Formula  Symmetry  Functional  Result
Mn3HF5  Pmn21, no. 31  r²SCAN+U  maximum altermagnetic splitting ΔE_max 0.32 eV; average altermagnetic (AM) splitting of opposite-spin bands 0.058 eV; energy by which the lowest altermagnetic ordering is favored over its best non-AM competitor 0.0 meV per magnetic atom
PdNiF4  I41md, no. 109  r²SCAN+U  maximum altermagnetic splitting ΔE_max 0.31 eV; average altermagnetic (AM) splitting of opposite-spin bands 0.044 eV; energy by which the lowest altermagnetic ordering is favored over its best non-AM competitor 11.3 meV per magnetic atom
LiCoF4  I41md  r²SCAN+U  maximum altermagnetic splitting ΔE_max 0.27 eV; average altermagnetic (AM) splitting of opposite-spin bands 0.061 eV; energy by which the lowest altermagnetic ordering is favored over its best non-AM competitor 13.1 meV per magnetic atom
TcMnF6  P2/c, no. 13  r2SCAN meta-GGA  maximum altermagnetic splitting ΔE_max 0.04 eV; average altermagnetic (AM) splitting of opposite-spin bands 0.010 eV; energy by which the lowest altermagnetic ordering is favored over its best non-AM competitor 6.2 meV per magnetic atom
MnO2  P42/m, no. 84  r2SCAN meta-GGA  maximum altermagnetic splitting ΔE_max 0.35 eV; average altermagnetic (AM) splitting of opposite-spin bands 0.041 eV; energy by which the lowest altermagnetic ordering is favored over its best non-AM competitor 4.0 meV per magnetic atom
RuCoDy2O6  P21/c, no. 14  r2SCAN meta-GGA  maximum altermagnetic splitting ΔE_max 0.29 eV; average altermagnetic (AM) splitting of opposite-spin bands 0.041 eV; energy by which the lowest altermagnetic ordering is favored over its best non-AM competitor 0.0 meV per magnetic atom
Fe2SiO4F  C2/c, no. 15  r²SCAN+U  maximum altermagnetic splitting ΔE_max 0.72 eV; average altermagnetic (AM) splitting of opposite-spin bands 0.260 eV; energy by which the lowest altermagnetic ordering is favored over its best non-AM competitor 17.1 meV per magnetic atom
CoO  P63/mmc  r²SCAN+U  maximum altermagnetic splitting ΔE_max 0.16 eV; average altermagnetic (AM) splitting of opposite-spin bands 0.013 eV
NaSrCu2F7  C2/c  r2SCAN meta-GGA  maximum altermagnetic splitting ΔE_max 0.15 eV; average altermagnetic (AM) splitting of opposite-spin bands 0.030 eV; energy by which the lowest altermagnetic ordering is favored over its best non-AM competitor 2.2 meV per magnetic atom
brownmillerite AlMnSr2O5  -  r²SCAN+U  maximum altermagnetic splitting ΔE_max 0.10 eV; average altermagnetic (AM) splitting of opposite-spin bands 0.013 eV; energy by which the lowest altermagnetic ordering is favored over its best non-AM competitor 0.0 meV per magnetic atom
LiOsO3  Pnma  r2SCAN meta-GGA  maximum altermagnetic splitting ΔE_max 0.28 eV; average altermagnetic (AM) splitting of opposite-spin bands 0.042 eV; energy by which the lowest altermagnetic ordering is favored over its best non-AM competitor 29.9 meV per magnetic atom
VAgCl4  Imma, no. 74  r²SCAN+rVV10  maximum altermagnetic splitting ΔE_max 0.25 eV; average altermagnetic (AM) splitting of opposite-spin bands 0.033 eV; energy by which the lowest altermagnetic ordering is favored over its best non-AM competitor -0.6 meV per magnetic atom